- wolframite-type magnesium molybdate: rMGGAC conduction-band effective mass 1.91 m₀
- MgGeF6 (P-31c): BEEF-vdW conduction-band effective mass 0.66 m₀
- Au2ScAsSe4 (No. 82): mBJ (remark: doubtful) conduction-band effective mass 0.53 m₀
- TeSeO4 (No. 46), -3% biaxial strain in the (100) plane: DFT-PBEsol conduction-band effective mass 0.42 m₀
- As2S3 (arsenic trisulfide) (No. 62), on the lattice of As2Se3: r2SCAN+D3(BJ) conduction-band effective mass 0.37 m₀
- K2LiSb (No. 63): WC conduction-band effective mass 0.15 m₀
- Ca3Hf2S7 (No. 139): SCAN+rVV10 conduction-band effective mass 0.27 m₀
- NiO (nickel oxide) (No. 166), +1.5% uniaxial strain along [1-100]: DFT-PBEsol (remark: doubtful) conduction-band effective mass 0.91 m₀